| compound | space group | theory | result |
|---|---|---|---|
| tetragonal Rb2KScF6 | - | HSE06 | calculated electronic band gap 8.8 eV |
| Rb6Si2O7 | P21/c | G0W0 from r2SCAN, before the exciton | calculated G₀W₀ quasiparticle gap (excitonic effects neglected) 6.17 eV |